Calculated properties

| Crystal | System | Method | Remark | Ga 2p chemical shift in binding energy, referenced to the average of all Ga sites in the defect-free film [eV] |
|---|---|---|---|---|
| amorphous Ga2O3 | Ga atom (neighbours O at 1.83, 1.84, 1.88 and 1.91 Å; nearest metal Ga at 3.06 Å; 2.39 Å from the defect) at interstitial H (charge +1; as a hydroxyl; nearest metals Ga at 2.3 Å, Ga at 2.4 Å, Ga at 2.7 Å, Ga at 2.7 Å and Ga at 3.0 Å) | LAK ΔSCF on r2SCAN geometries | not checked against measurements; a learned potential made the glass; without the cell's charged background, about 0.2 eV higher per unit of positive charge | 0.59 |